Simulation summary

## Hf2ZrCrN4 (Pmmm)
HSE06 results
remark: without LO-TO splitting
highest-frequency Γ mode without LO–TO splitting: 595 cm^-1

## TiFeCoSi (P4₂/mmc, No. 131)
r²SCAN results
density of states within about 0.4 eV of the Fermi energy: 0.672 states/eV per atom

## CrSn2O6 (P42/mnm)
PBEsol+DMFT results
largest lasting magnetic moment of any d shell in the paramagnetic regime: 2.016 Bohr magnetons
largest unscreened (instantaneous) d-shell local moment: 2.336 Bohr magnetons

## V5W2Cr (I4/mmm), at 6 GPa
PBEsol results
volume per atom: 13.0 Å³/atom